First-principles data

At the DFT-r2SCAN level, vacancy-assisted Be migration in CMo (P-6m2, No. 187) (C-site species + V_C pair, chemical-potential range cut off by elemental precipitation or spontaneous vacancies, stability against other compounds not imposed) (remark: this method missed its lab check; diffusion in real samples may be far faster) shows an activation energy of diffusion with equilibrium vacancies (Mo-rich) of 3.76 eV and an activation energy of diffusion with equilibrium vacancies (C-rich) of 4.19 eV.

At the r²SCAN+rVV10//rev-vdW-DF2 level, the reaction SiHBr* → SiBr* + H* on Si-terminated ZrSi2(021) (axes c < a < b) (remark: the same calculation in rev-vdW-DF2 missed its lab check) shows an activation barrier from the adsorbed reactant of 0.30 eV.

At the r²SCAN+rVV10 level, the etch step CCl4(g) → CCl3 (on 1 Ir) + Cl (on 1 Ir), where the CCl3 is held only through its Cl, with no bond from its C to the surface (CCl4 breaking its C-Cl bond) on clean IrO2(110) (1.20 nm² supercell) (remark: not checked against measurements) shows an adsorption energy before reaction (negative if bound) of -1.96 eV.

At the optB88-vdW//rev-vdW-DF2 level, MoOCl3* → MoOCl2* + Cl* on Mo(110) precovered with 10.7 Si/nm² (supercell area of 1.12 nm²) (remark: the same calculation in rev-vdW-DF2 missed its lab check on clean surfaces' barriers; the surface itself rearranges) shows an activation barrier from the adsorbed reactant of 0.26 eV.

At the binary-encounter-Bethe (BEB) theory on G0W0 levels//ωB97X-D3(BJ) level, gaseous RuHF3 (name: trifluorohydridoruthenium) (remark: not checked against measurements; a ground state's spin is unsure) shows a total electron-impact ionization cross section at 12 eV of 0.114 Å², a total electron-impact ionization cross section at 15 eV of 0.503 Å², a total electron-impact ionization cross section at 20 eV of 2.08 Å², a total electron-impact ionization cross section at 30 eV of 4.83 Å², a total electron-impact ionization cross section at 50 eV of 7.53 Å² and a total electron-impact ionization cross section at 70 eV of 8.60 Å².

At the DFT-HSE06 level, interstitial oxygen close to the interface of amorphous Al2O3 with the (001) face of In2O3 in the bixbyite structure (0.0 Å into the amorphous Al2O3 from interface 2, bonded to 2 Al + 1 O at charge +2, bonded to 4 In at charge -2) (remark: one site in one model) shows a net spin moment (charge state 0) of 0.00 μB, a length of the O atom's shortest bond, to O (charge state 0) of 1.436 Å and an intrinsic atomic orbital (IAO) charge of the O atom (charge state 0) of -0.43 e.

According to HSE06 ΔSCF on r²SCAN+rVV10 geometries, an O atom (in C4H11O3Si; bonded to C and Si, and to Hf of the surface; one of 2 alike) of the adsorbed product of the step O-Si(OEt)3* + H2O → O-Si(OH)(OEt)2* + EtOH (earlier: Si(OEt)4 binds at O-H and loses OEt as EtOH) on (-111)-oriented monoclinic HfO2 after surface hydroxylation (2.3 × 10¹⁴ terminal and 2.3 × 10¹⁴ bridging OH groups/cm²) (surface concentration Γ = 0.76 nm⁻²) (remark: not checked against measurements; the product may have lower forms) has a core-level O 1s binding-energy shift (relative to O bonded to C and Si in gaseous Si(OEt)4) of -0.30 eV.

At the DFT-r2SCAN level, a Ga atom (bonded to 6 O at 1.91 to 2.16 Å) in amorphous In-Ga-Zn-O (In:Ga:Zn = 3:2:1) (quenched structure 5, no defects) (remark: such values missed their lab check; a learned potential made the glass) shows a quadrupole coupling C_Q of ⁷¹Ga of 16.0 MHz and a field-gradient asymmetry η of 0.86.

According to RPBE//rev-vdW-DF2, the reaction RuCp2* → Ru(Cp)* + (Cp)* on Al-terminated RuAl(100) precovered with 16.1 H per nm² (1.61 nm² cell) (remark: any barrier to entering the layer is left out; the saddle is mainly another motion than the bond's breaking) has an energy of the transition state relative to the gas-phase reactant of 1.08 eV.

According to DFT-r2SCAN, an O atom (bonded to 2 Ga and 1 Zn; 3.80 Å from the defect) at interstitial H (charge -1; as a hydroxyl; nearest metals Zn at 2.4 Å, Zn at 2.4 Å, Zn at 2.5 Å, Zn at 2.6 Å and Ga at 2.7 Å) in amorphous gallium zinc oxide with an atomic Ga:Zn ratio of 1:1 (remark: not checked against measurements; a learned potential made the glass; metals trap two of the electrons; includes a lasting rearrangement of the glass; without the cell's charged background, about 0.2 eV higher per unit of positive charge; with the core hole its sign may differ) has an initial-state O 1s binding-energy shift (relative to its element's mean in the defect-free film) of 0.22 eV and an initial-state O 1s binding-energy shift (relative to the same atom without the defect) of 0.13 eV.

According to r²SCAN+rVV10, the reaction Si-H + H2S → Si-SH + H2 of one molecule with one Si-H bond in hydrogenated amorphous silicon-carbon alloy (a-SiC:H) with 42 at.% H (model composition Si40C44H60) (at one 1.49 Å bond picked for a low product, with the attacked Si bonded to 1 H and 3 C, and the leaving H to 1 Si, at the transition state) (remark: the glass is a bond-switching model) has a Bader charge of the attacked Si of 2.68 e, a Bader charge of the leaving H of -0.58 e, a Bader charge of the molecule's S of -0.28 e and a Bader charge of the transferred H of 0.20 e.

At the RPBE//r²SCAN+rVV10 level, the reaction La(PF3)* + 3 Cl* → La vacancy + LaCl3(PF3)(g) at a top La atom (originally bonded to 8 Cl) on LaCl3 (10-10) (1.96 nm² supercell) (remark: not checked against measurements) shows a desorption energy of the etch product of 2.04 eV.

According to PBEsol ΔSCF on r²SCAN+rVV10 geometries, a surface O atom (bonded to 2 Al, and to B of the adsorbate; 0.1 Å below the adsorbate-free surface's top heavy atom; one of 3 alike) beside the adsorbed product of the step O-H* + (O)2BCl* → (O)3B* + HCl (earlier: BCl3 binds at O-H and loses Cl as HCl, then the grafted group loses Cl as HCl to another O-H) on hydroxylated α-Al2O3(0001), with 15.3 bridging OH per nm² (coverage 0.73 per nm²) (remark: its lab check passed, but had no case like this; the product may have lower forms) has a core-level O 1s binding energy (from the vacuum level of the adsorbate-free surface, calibrated to one measured line) of 535.27 eV and a core-level O 1s binding-energy shift (relative to the substrate's own line) of 0.93 eV.

At the r²SCAN+rVV10 level, a Si atom (in C4H12N2Si; bonded to H and 2 N, and to N of the surface) of the adsorbed product of the step N-SiH(NMe2)2* + H → N-SiH(NMe2)(NMeCH2)* + H2 (earlier: SiH(NMe2)3 binds at N-H and loses NMe2 as HNMe2) on β-Si3N4(0001) (6.0 NH2/nm², 6.0 NH/nm²) (surface concentration Γ = 0.67 nm⁻²) (remark: the product may have lower forms) shows a bond length Si-H of 1.49 Å, a shortest bond length Si-N of 1.71 Å, a longest bond length Si-N of 1.75 Å, a bond length Si-N (to the surface) of 1.70 Å and a height above the adsorbate-free surface's top heavy atom of 1.6 Å.

At the BEEF-vdW on rev-vdW-DF2 geometries level, an ordered monolayer of the carboxylic acid C12H22O2 (R-COOH → RCOO* + ½ H2, R = undec-10-enyl) on clean Au(111) (1-molecule cell, 4.58 molecules/nm²) (remark: this kind of calculation missed its lab check; such changes were mostly too negative; without the herringbone reconstruction) shows a change in work function on coating of -0.34 eV.

At the DFT-PBEsol level, the rearranged defect that replaces one Al with N in AlOs (Pm-3m, No. 221) (remark: not checked against measurements; may not be converged with the cell's size; may depend on the cell's size; probably only metastable against splitting into two defects) shows a formation energy relative to that of off-center N on Al's site of 0.01 eV.